Calculated properties

bare Ru(0001) against amorphous Si3N4 having 4.3 NH2 and 4.3 NH sites per nm², initial uptake of bis(ethylcyclopentadienyl)ruthenium after the inhibitor N,N-dimethylaniline (100 Pa; a layer with a one-molecule gap in each cell wherever it stays), precursor at 10 Pa by transition-state theory on rev-vdW-DF2//r²SCAN+rVV10 (no better than guessing on published processes) (remark: this method missed its lab check on sticking probabilities; first steps on ideal surfaces, not a film's selectivity; one patch of a glass that a learned potential made; the slab has a lower form; this approach missed its lab check on selectivity; uptake on Ru(0001) is rough; uptake on Si3N4 is rough) => log10 of the Ru(0001)/Si3N4 uptake rate ratio at 150 °C 24.3, log10 of the Ru(0001)/Si3N4 uptake rate ratio at 250 °C 20.7, log10 of the Ru(0001)/Si3N4 uptake rate ratio at 350 °C 18.2